tetragonal Co1 Ni5 in #123 / r2SCAN meta-GGA / shear modulus 107 GPa / Young's modulus 276 GPa / Poisson ratio 0.29 / density 9.26 g/cm³ / hydrostatic bulk modulus 223 GPa / universal anisotropy index 1.1
cubic H8 N8 Na1 O12 Rh1 in #202 / r2SCAN meta-GGA / field gradient Vzz (O) -20.6 ×10²¹ V/m² / field gradient's asymmetry (O) 0.62 / quadrupole coupling size (O) 12.7 MHz / highest NQR line (O) 3.59 MHz